DFT results

1. ordered In0.2Ga0.4Al0.4As [Cm, No. 8], sulfur on the arsenic site (next to 3 Ga and 1 In), substituted fraction x = 1/15: PBEsol substitution energy 0.32 eV
2. chalcopyrite copper indium disulfide, lead on the copper site, substituted fraction x = 1/8: revPBE (remark: doubtful: it includes the strain energy of another functional's geometry) substitution energy 1.29 eV
3. MoWTaN3 [P3m1, No. 156], phosphorus on the nitrogen site (next to 3 Mo and 3 Ta), substituted fraction x = 1/12: PBEsol (remark: doubtful: it includes the strain energy of another functional's geometry) substitution energy 2.25 eV
4. TiZrHfSe6 [P3m1, No. 156], lutetium on the zirconium site, substituted fraction x = 1/4: PET-OMAD-S (machine-learned potential) (remark: doubtful: it includes the strain energy of another functional's geometry) substitution energy 0.58 eV
5. Ge3Bi2Te6 [Cm], B substituting for Ge (site 2 of 3), 1 in 9: LDA (remark: doubtful: it includes the strain energy of another functional's geometry) substitution energy 2.21 eV
6. Zr3TaAl2C2 [P3m1], O substituting for C (next to 6 Zr), 1 in 8: MACE-MPA-0 (machine-learned potential) substitution energy -3.21 eV
7. ordered W0.75Mo0.25S2 [Pmm2, No. 25], bromine on the sulfur site (site 2 of 4), substituted fraction x = 1/16: PBE+D3(BJ) substitution energy 1.93 eV
8. ordered Zr0.5Hf0.5S1.5Se0.5 [P3m1, No. 156], bismuth on the selenium site, substituted fraction x = 1/4: PBE+D3(BJ) substitution energy 2.22 eV
9. ordered WSe0.5Te1.5 [P3m1, No. 156], antimony on the tellurium site (site 2 of 3), substituted fraction x = 1/12: rev-vdW-DF2 substitution energy 1.09 eV
10. CdAl2S4 [I41/amd], Bi substituting for Cd, 1 in 4: vdW-DF2 (remark: doubtful: it includes the strain energy of another functional's geometry) substitution energy 2.89 eV
11. zinc gallium sulfide (ZnGa2S4), copper on the zinc site in a sheet, substituted fraction x = 1/4: r2SCAN+D4 (remark: doubtful: it includes the strain energy of another functional's geometry) substitution energy 1.46 eV
12. NbHfS4 [P2/m, No. 10], vanadium on the niobium site, substituted fraction x = 1/4: PBE+D3(BJ) (remark: doubtful) substitution energy 0.66 eV
13. TiSTe, arsenic on the tellurium site in a sheet, substituted fraction x = 1/12: PBEsol (remark: doubtful) substitution energy 0.72 eV
14. FeB-type titanium monosilicide, zirconium on the titanium site, substituted fraction x = 1/16: PET-OMat-S (machine-learned potential) substitution energy -0.09 eV
15. TaAl3 [Pm-3m], Fe substituting for Al, 1 in 24: LDA (remark: doubtful: it includes the strain energy of another functional's geometry) substitution energy -0.89 eV
16. Ga2NP [P-4m2, No. 115], carbon on the nitrogen site, substituted fraction x = 1/8: PBE substitution energy 1.84 eV
17. Hf2Li6O7 [C2/c, No. 15], yttrium on the hafnium site, substituted fraction x = 1/4: PW91 (remark: doubtful: it includes the strain energy of another functional's geometry) substitution energy 3.10 eV
18. Al5GaN6 [P31m, No. 157], silicon on the nitrogen site (site 2 of 3), substituted fraction x = 1/18: PBEsol substitution energy 7.72 eV
19. orthorhombic ruthenium diboride, phosphorus on the boron site, substituted fraction x = 1/16: r2SCAN (remark: doubtful: it includes the strain energy of another functional's geometry) substitution energy 1.50 eV
20. ordered Ge0.375Si0.625 [Pmm2, No. 25], antimony on the germanium site (site 2 of 2), +1.5% (001) epitaxial strain, dopant fraction 1/12: PBEsol substitution energy 0.85 eV
21. ordered Si0.75Ge0.25C [P-43m, No. 215], antimony on the germanium site, substituted fraction x = 1/4: PBEsol (remark: doubtful: it includes the strain energy of another functional's geometry) substitution energy 2.84 eV
22. ordered Ga0.8Al0.2As [R3m, No. 160], zinc on the gallium site (site 1 of 4), substituted fraction x = 1/12: PBE (remark: doubtful) substitution energy 0.74 eV
23. zinc tin nitride (ZnSnN2) [R3m, No. 160], carbon on the nitrogen site (next to 3 Sn and 1 Zn), substituted fraction x = 1/14: SevenNet-0 (machine-learned potential) substitution energy 2.11 eV
24. ordered MgSn0.5Si0.5O3 [R3, No. 146], boron on the silicon site, substituted fraction x = 1/4: r2SCAN substitution energy 4.40 eV
25. ordered Hf0.25Ti0.75Si [Pm, No. 6], tungsten on the hafnium site, substituted fraction x = 1/4: PBEsol substitution energy 1.60 eV
26. fcc palladium, substitutional silver impurity, substituted fraction x = 1/27: PBE substitution energy -0.05 eV
27. LiBeAs [P4/nmm], Se substituting for As, 1 in 8: PBE (remark: doubtful) substitution energy 0.47 eV
28. ordered GaAl0.5In0.5O3 [R3, No. 146], silicon on the gallium site (site 2 of 2), substituted fraction x = 1/8: PBEsol substitution energy -0.12 eV
29. Al6NbTi [C2/m, No. 12], zinc on the aluminum site (next to 8 Al, 1 Nb and 3 Ti), substituted fraction x = 1/18: PET-OMat-S (machine-learned potential) substitution energy 0.36 eV
30. zinc(II) chloride (ZnCl2) [P42/nmc, No. 137], gallium on the zinc site, substituted fraction x = 1/8: PBE+D3(BJ) substitution energy 1.44 eV
31. Ta2ScLuO8 [P2, No. 3], molybdenum on the tantalum site (site 1 of 2), substituted fraction x = 1/4: PBE (remark: doubtful) substitution energy 3.97 eV
32. Zn2CdO3 [P3m1, No. 156], gallium on the cadmium site, substituted fraction x = 1/4: PBE+D3 (remark: doubtful: it includes the strain energy of another functional's geometry) substitution energy -1.98 eV